A Zr atom (bonded to 6 O at 2.06 to 2.33 Å; 2.3 Å from the defect's centre; 0.9 Å into the orthorhombic Hf0.5Zr0.5O2 from the interface) at an O vacancy (charge -2; 0.3 Å into the orthorhombic Hf0.5Zr0.5O2 from the interface) in a stack of layer of (100)-oriented o-Hf0.5Zr0.5O2 with an amorphous SiO2 underlayer was studied in HSE06 ΔSCF (remark: atoms' shifts narrowly missed their lab check; one small model of the interface; the alloy is an ordered stand-in), where its ΔE_B(Zr 3d) relative to the same atom in the defect-free system equals -2.20 eV.

The H-F pair (H_i–F_O) in HfZrO4 [Pc] (polar orthorhombic phase, Hf and Zr in alternate (001) planes, charge 0, on the O site with 2 Zr at 2.04 to 2.16 Å and 1 Hf at 2.13 Å, atom: Zr with 6 O at 2.05 to 2.35 Å, 1 H at 2.06 Å and 1 F at 2.52 Å, 2.1 Å from the defect) was studied in PBEsol ΔSCF on r²SCAN geometries (remark: such values missed their lab check, which had only other elements), where its Zr 3d binding energy shift with respect to the pristine bulk equals -0.14 eV.